When the reaction SiHCl3(g) → SiCl3* + H* (dissociative adsorption) at the two atoms of one dimer (bare Si and bare Si) on otherwise hydrogen-covered silicon (001)-(2×1) surface (2.36 nm² supercell) is calculated with HSE06-D3(BJ)//r²SCAN+rVV10 (remark: not checked against measurements), the binding energy before reaction (negative if bound) is -0.52 eV and the reaction energy relative to the separated reactants is -2.75 eV.
We ran r²SCAN+rVV10 on the etch step (*O)3SiCl + Cl2(g) → (*O)2SiCl2 + *OCl (Cl2 breaking the Si-O back bond) on amorphous SiO2 with 4.1 OH per nm² (at the Si that starts bonded to O at 1.61, O at 1.63, O at 1.64 and Cl at 2.01 Å, whose 1.64 Å bond breaks, 1.45 nm² cell) (remark: not checked against measurements; one patch of a glass that a learned potential made; one site of one small amorphous model; the surface is metastable, as it has a lower form) and found that its binding energy of the reactant to the surface (negative if bound) is -0.46 eV, its reaction energy from separated reactants to product is 0.35 eV and its reaction energy from separated reactants to product at the most favorable site found is -0.20 eV.